Simulation summary

HoHBr2 (space group P63/mmc) | HSE06+D3 (remark: 4f moments left out) | magnetic moment 0.00 μB/atom
trigonal Au2 Ca3 P4 Zn2 (space group P-3m1, #164) | r2SCAN | magnetic moment 0.00 μB/atom
cubic Be2 Ta1 (space group Fd-3m, #227) | r2SCAN | magnetic moment 0.00 μB/atom
ScV2O6 (space group Cm) | r2SCANh (remark: the magnetic order is undecided) | magnetic moment 0.11 μB/atom